Simulation summary

Within r2SCAN+rVV10, the band of the antisymmetric C-H stretch of CH2 bonded to two C (2 modes per cell) at the reacting site after the step O-H* + Ir(MeCp)(chd) → O-Ir(chd)* + MeCpH (chd = 1,3-cyclohexadiene) on α-cristobalite SiO2(101) with 4.9 single silanols per nm² (1.6 nm² cell) (remark: not checked against measurements; the product may have lower forms) is found to have an integrated IR absorption intensity per cell, polarised along the surface normal of 5.9 km/mol.